First-principles data

MoO12Te3 in #83 by DFT-r2SCAN -> cell volume per atom 13 Å^3/atom
ScGaTa2O8 in Imm2, at 10 GPa by DFT-PBE -> lattice constant a 6.574 Å, b 6.633 Å, lattice constant c 6.160 Å, crystal density 7.475 g/cm3, mean distance to the closest neighbouring atom 1.964 Å, minimum first-shell distance around Ta 1.927 Å
CsCaHfNbO6 in F-43m by DFT-PBEsol -> effective mass of electrons 0.52 m₀
BiKO2 in #166 by DFT-PBEsol -> directional harmonic mean hole mass ⟨1/mh*⟩⁻¹ 2.101 m₀
ScPb2NbO6 in P4/mmm by DFT-PBEsol -> formation energy from the elements -2.3 eV atom⁻¹
lithium orthotellurate (Li6TeO6) in #148, +1.2% equibiaxial strain in (0001) by GLLB-SC (remark: doubtful) -> directional harmonic mean hole mass ⟨1/mh*⟩⁻¹ 6.585 m₀
As3Ga5InP3 in #8, -0.75% equibiaxial strain in (001) by DFT-r2SCAN -> cell volume per atom 22 Å^3/atom
CdHgS2 in P3m1, -2.4% biaxial strain in the (10-10) plane by Stillinger-Weber (force field) -> cell volume per atom 24 Å^3/atom